{"compound": "TlOBr", "space_group": "R-3m", "method": "r²SCAN+rVV10", "average volume per atom [Å^3/atom]": 20.4}
{"compound": "LuSbO2S", "space_group": "P2/c", "method": "PBE", "average volume per atom [Å^3/atom]": 19.5}